First-principles data

r2SCAN run on cubic Ga1 Ni6 Si1 (331) surface in Fm3̄m, No. 225 finished: specific surface energy = 2.25 J m⁻²